First-principles data

Mg2Ge (P31m), Zn substituting for Mg (4-fold site), 1 in 18 | DFT-LDA (remark: doubtful: it includes the strain energy of another functional's geometry) | ΔE_sub 0.40 eV
(110) orthorhombic La4SbSe2S surface (#74), 9.1 Å film | HISS | work function 2.53 eV
tetragonal beryllium selenide (BeSe) (#129), I on the Se site, 1 in 16 | r2SCAN+D3(BJ) | ΔE_sub 3.12 eV
monoclinic ordered Ta0.5Nb0.5S2 (#6) | r2SCAN+rVV10 (remark: doubtful: the cells may differ in a second way, such as a distortion that only some of them made, so their differences needn't come from the stated change) | electronic density of states near the Fermi level (within about 0.4 eV) 0.612 states/eV per atom
tetragonal Sc2MnAgC (#123), neutral vacant Sc site, 30-atom cell, from the pure elements | r2SCAN meta-GGA (remark: not the ground state) | E_f 3.71 eV
tetragonal Y2CdGe2 (#127), Au on the Cd site, 1 in 6 | optB88-vdW (remark: doubtful: it includes the strain energy of another functional's geometry) | ΔE_sub -0.32 eV
(001) tetragonal Cr2As surface (#129), 6.2 Å film | TASK | electronic density of states near the Fermi level (within about 0.2 eV) 0.880 states/eV per atom | spin polarization near the Fermi level 58.40 % | maximum local spin moment 3.569 μB
AsS2, neutral S vacancy (next to 2 As) in a sheet, 30-atom cell | HSE06 hybrid DFT (remark: doubtful) | ionization potential 6.03 eV